DFT results

DFT-r2SCAN run on intermetallic Ca5Au2Sn (space group Fmmm), neutral V_Sn, supercell size: 32 atoms, reference: pure elements finished: energy of formation = 2.44 eV
DFT-PBEsol run on Ga5P3As2 (space group Imm2), neutral V_Ga (next to 3 As and 1 P), supercell size: 50 atoms, reference: pure elements (remark: doubtful) finished: energy of formation = 3.30 eV